According to r2SCAN+rVV10, Tl2ThCl6 in P21/c has an occupation n_6s per Tl atom of 2.0, a centroid of the occupied Tl 6s PDOS (E_VBM = 0) of -2.61 eV, an occupation n_6p per Tl atom of 0.7, an occupation n_6d per Th atom of 2.1, an occupation n_5f per Th atom of 0.6 and a centroid of the occupied Th 5f PDOS (E_VBM = 0) of -1.23 eV.

At the r2SCAN level, CaPdAuBi in F-43m shows an occupation n_4d per Pd atom of 9.6, a palladium 4d band centre (filled states only, Fermi level at zero) of -2.54 eV, an occupation n_5d per Au atom of 9.8, a gold 5d band centre (filled states only, Fermi level at zero) of -4.80 eV, an occupation n_6s per Bi atom of 1.9 and a bismuth 6s band centre (filled states only, Fermi level at zero) of -11.29 eV.

According to r2SCAN, YMgAl in P6₃/mmc, no. 194 has an occupation n_4d per Y atom of 2.6, an yttrium 4d band centre (filled states only, Fermi level at zero) of -1.67 eV, an occupation n_3p per Al atom of 2.7 and an aluminum 3p band centre (filled states only, Fermi level at zero) of -1.77 eV.

At the r2SCAN level, SrRh₂Ir in R-3m, no. 166 shows an occupation n_4d per Rh atom of 8.3, a rhodium 4d band centre (filled states only, Fermi level at zero) of -2.37 eV, an occupation n_5d per Ir atom of 8.0 and an iridium 5d band centre (filled states only, Fermi level at zero) of -2.59 eV.

At the r2SCAN level, tungstia (WO₃) in Pm, no. 6 shows an occupation n_5d per W atom of 3.0, a centroid of the occupied W 5d PDOS (E_VBM = 0) of -4.00 eV, an occupation n_2p per O atom of 4.8 and a centroid of the occupied O 2p PDOS (E_VBM = 0) of -2.37 eV.

According to r2SCAN+U, SrHfVO₅ in C2/c, no. 15 has an occupation n_5d per Hf atom of 1.7, a centroid of the occupied Hf 5d PDOS (E_VBM = 0) of -5.18 eV, an occupation n_3d per V atom of 3.0, a centroid of the occupied V 3d PDOS (E_VBM = 0) of -4.32 eV, an occupation n_2p per O atom of 5.0 and a centroid of the occupied O 2p PDOS (E_VBM = 0) of -4.34 eV.

At the r2SCAN+rVV10 level, terbium sesquitelluride (Tb₂Te₃) in Fddd, no. 70 shows an occupation n_5d per Tb atom of 1.9, an occupation n_5s per Te atom of 1.7, a centroid of the occupied Te 5s PDOS (E_VBM = 0) of -10.48 eV, an occupation n_5p per Te atom of 4.6 and a centroid of the occupied Te 5p PDOS (E_VBM = 0) of -2.04 eV.

According to r2SCAN, Pb₂EuAl₃O₈ in Pn-3m, no. 224 has an occupation n_4f per Eu atom of 6.2, a centroid of the occupied Eu 4f PDOS (E_VBM = 0) of -0.93 eV, an occupation n_3p per Al atom of 0.7, a centroid of the occupied Al 3p PDOS (E_VBM = 0) of -3.48 eV, an occupation n_2p per O atom of 5.1 and a centroid of the occupied O 2p PDOS (E_VBM = 0) of -2.35 eV.

At the r2SCAN+U level, Cs₂Co(SO₄)₂·6H₂O in P2₁/c, no. 14 shows an occupation n_3p per S atom of 1.2, a centroid of the occupied S 3p PDOS (E_VBM = 0) of -6.20 eV, an occupation n_2p per O atom of 5.0 and a centroid of the occupied O 2p PDOS (E_VBM = 0) of -3.63 eV.

At the r2SCAN level, Sr3Mg6Zn5 in Pmmn shows an occupation n_3d per Zn atom of 10 and a zinc 3d band centre (filled states only, Fermi level at zero) of -7.27 eV.

According to r2SCAN+rVV10, C11H13FO4 in C2 has an occupation n_2p per F atom of 5.3 and a centroid of the occupied F 2p PDOS (E_VBM = 0) of -5.67 eV.

According to r2SCAN, Ba₈ZrTi₇O₂₄ in I4mm, no. 107 has an occupation n_2p per O atom of 5.1 and a centroid of the occupied O 2p PDOS (E_VBM = 0) of -2.10 eV.